DFT results

Compound & Symmetry & Case & Theory & Remark & Result \\
\hline
the gas-phase reaction SiMe3(OMe) → SiHMe3 + HCHO & - & - & ωB97M-V//PBE0-D3(BJ) & not checked against measurements & reaction enthalpy ΔH$_r$ at T = 298 K 191.9 kJ mol⁻¹; ΔG$_{rxn}$ at 298 K and 1 bar 149 kJ mol⁻¹; ΔG$_{rxn}$ at 500 K and 1 bar 118 kJ mol⁻¹; ΔG$_{rxn}$ at 700 K and 1 bar 87 kJ mol⁻¹ \\
the aqueous cleavage of the Al-O bond of [Al(OH)3-OSi(OH)3]⁻ (a cluster model of a silicate of Al) by H3PO4 & - & 3 further explicit waters, etchant at 1 mol/L, a path on which the metal first binds the new group & r2SCAN-D4/SMD//B3LYP-D4 & this method missed its lab check; the change with temperature is unreliable; the metal has fewer neighbors than in many solids, so may react far more easily than its film; the metal may hold too few waters; ωB97M-V's barriers on metals are below measured ones; forms with a further bridge, which can be much lower, were left out & log₁₀(k$_{TST}$/s⁻¹) per bond (80 °C, [etchant] = 1 M) 6.1; log₁₀(k$_{TST}$/s⁻¹) per bond (160 °C, [etchant] = 1 M) 7.2 \\
YRu$_2$Si$_2$ & I4/mmm & r²SCAN geometry & HSE06 & - & Sharvin conductance per unit area through the (001) plane 0.648 ×10¹⁵ S/m²; Sharvin conductance per unit area through the (100) plane 0.484 ×10¹⁵ S/m²; Sharvin conductance per unit area through the (110) plane 0.461 ×10¹⁵ S/m²; Sharvin conductance per unit area through the (101) plane 0.518 ×10¹⁵ S/m²; Sharvin conductance per unit area through the (111) plane 0.468 ×10¹⁵ S/m² \\
amorphous SiO$_2$ surface bearing 4.1 OH groups per nm² & - & reaction O-Si(nPr)(OMe)2* + H2O → O-Si(nPr)(OH)(OMe)* + MeOH (co-reactant's ligand exchange; following O-H* + Si(nPr)(OMe)3 → O-Si(nPr)(OMe)2* + MeOH; the grafted Si is bonded to one O of the surface), 1.45 nm² supercell & transition-state theory on r2SCAN+rVV10 & this method missed its lab check on barriers; one patch of a glass that a learned potential made & log10 of the rate constant in s⁻¹ from the adsorbed state at 300 °C 3.8; log10 of the rate constant in s⁻¹ from the adsorbed state at 400 °C 4.9 \\
reaction AlH(Cp)* → AlH* + (Cp)* on Al/Co-terminated CoAl(110) & - & - & optB88-vdW//rev-vdW-DF2 & this method puts whole depositions too far uphill & reaction energy with each species adsorbed separately 0.14 eV \\
electron-impact cracking of GeH$_2$FCl gas to GeH$_2$Cl⁺ + F + 2e⁻ & - & - & ωB97M-V//ωB97X-D3(BJ) & not checked against measurements & 0 K thermochemical threshold energy 13.29 eV \\
the reaction cyclo[C(CH2CH3)(SiI3)CHCHCHCH]* → cyclo[C(CH2CH3)(SiI2)CHCHCHCH]* + I* on Si-terminated NiSi2(111) & - & - & harmonic transition-state theory on r2SCAN+rVV10//rev-vdW-DF2 & the same calculation in rev-vdW-DF2 missed its lab check on barriers; the barrier may be too low, as DFT didn't follow the whole path & decadic logarithm of the forward rate coefficient in s⁻¹ at 200 °C 4.1; decadic logarithm of the forward rate coefficient in s⁻¹ at 300 °C 5.7; decadic logarithm of the forward rate coefficient in s⁻¹ at 400 °C 6.8; log10 of the reverse reaction rate per site in s⁻¹ at unit coverages and 300 °C -6.0; log10 of the reaction probability per gas-surface collision at 300 °C -4.1 \\
a-Al$_2$O$_3$ with an OH site density of 7.2 sites/nm² & - & reaction O-H* + MoO2Br2 → O-MoO2Br* + HBr at a full inhibitor layer of acetic acid (bound by AcOH + OH* → C2H3O2* + H2O; 5.4 per nm²), less one molecule per cell,, 1.11 nm² slab cell, gas phase at 10 Pa & transition-state theory on r2SCAN+rVV10 & not checked against measurements; one patch of a glass that a learned potential made; the reference layer relaxed to a lower form; the slab has a lower form; with estimated vibrations & lg(A/s⁻¹) for the forward reaction of the adsorbed reactant, T = 400 °C 13.2 \\